First-principles data

| Crystal | Space group | System | Method | Result |
|---|---|---|---|---|
| orthorhombic Mo2VReTe8 | Imm2 | +2% biaxial strain in the (010) plane | evGW@r2SCAN | calculated band gap 0.67 eV |
| tetragonal Al4GeSb2Se | I-42m | on the lattice of Ga4GeSb2Se | r2SCAN | elastic constant C33 92.22 GPa; elastic constant C44 42.88 GPa; Poisson's ratio (Hill average) 0.264; longitudinal speed of sound in a polycrystal 5.150 km/s; transverse speed of sound in a polycrystal 2.917 km/s; elastic Debye temperature 324.6 K |